Computed values

Calculations on the point defect C<sub>O</sub> in ferroelectric orthorhombic HfO<sub>2</sub> (O site with 3 Hf ligands, mean bond length 2.10 Å, net spin moment 1 μB when the charge is +1 and 0 μB when it is 0, metastable geometry at charge +1) with HSE06 (remark: from an extrapolated curve; such barriers missed their lab check, and real ones can be far lower) yield a classical capture barrier from the configuration-coordinate curves (hole capture at charge 0) of 0.78 eV.

With HSE06, we obtain for the point defect As<sub>O</sub> in monoclinic ZrO<sub>2</sub> [#14] (3-coordinate O site, mean O–Zr bond length 2.09 Å, spin-only moments 1 μB (charge 0) and 0 μB (charge -1)) (remark: it has rearranged away from the named sites; one charge is never the lowest (negative U); the host also self-traps holes; from an extrapolated curve; such barriers missed their lab check, and real ones can be far lower) a classical capture barrier from the configuration-coordinate curves (hole capture at charge -1) of 2.04 eV.